| Formula | Symmetry | Method | Density [g/cm³] | Energy above competing phases [meV/atom] | Cohesive energy [eV/atom] | experiment |
|---|---|---|---|---|---|---|
| BaSnF4 | P21/c | DFT (r2SCAN) | 4.63 | 48 | 4.76 | BaSnF4 (tetragonal, P4/nmm): density = 5.15 g/cm³ (X-ray density) |